Crystal, Symmetry, Theory, Remark, Result
HfV2Co, "Pmma, orthorhombic", r2SCAN, the magnetic order is undecided, net magnetic moment μ 0.00 μB/atom
Mn5O8, C2/m, HSE06, -, formation enthalpy -1.81 eV atom⁻¹